Formula	Space group	Case	Functional	Remark	Result
tetragonal lead(II) titanate	P4mm, tetragonal	Pd_Ti	DD-RSH-CAM	this charge state isn't settled	shortest Pd–O bond length, q = +4 1.92 Å; displacement of Pd from the lattice site in charge state +4 0.43 Å; shortest Pd–O bond length, q = +3 1.89 Å; displacement of Pd from the lattice site in charge state +3 0.53 Å; shortest Pd–O bond length, q = +1 1.87 Å; displacement of Pd from the lattice site in charge state +1 0.48 Å
rhombohedral BaTiO3	R3m	Pd on Ba's site	r2SCAN	-	shortest Pd–O bond length, q = +2 1.89 Å; displacement of Pd from the lattice site in charge state +2 1.01 Å; shortest Pd–O bond length, q = +1 1.95 Å; displacement of Pd from the lattice site in charge state +1 1.27 Å; shortest Pd–O bond length, q = 0 2.04 Å; displacement of Pd from the lattice site in charge state 0 1.42 Å
ordered PbZr₀.₅Ti₀.₅O₃	R3m, rhombohedral	Pd_Ti	HSE06	-	shortest Pd–O bond length, q = -4 2.01 Å; displacement of Pd from the lattice site in charge state -4 1.16 Å
ferroelectric LiTaO3	R3c	Pd on Ta's site	r2SCAN	-	shortest Pd–O bond length, q = +2 1.96 Å; displacement of Pd from the lattice site in charge state +2 0.13 Å; shortest Pd–O bond length, q = +1 1.93 Å; displacement of Pd from the lattice site in charge state +1 0.08 Å; shortest Pd–O bond length, q = 0 1.90 Å; displacement of Pd from the lattice site in charge state 0 0.09 Å
ordered inverse spinel dizinc stannate	P4₁22, tetragonal	Pdᵢ	r2SCAN	this charge state isn't settled	shortest Pd–O bond length, q = +2 2.13 Å